With MACE-MPA-0 (machine-learned potential), we obtain for FeCo₂AlC (space group P4/mmm) (+2% biaxial strain in the (100) plane) a volume per atom of 10.7 Å³/atom.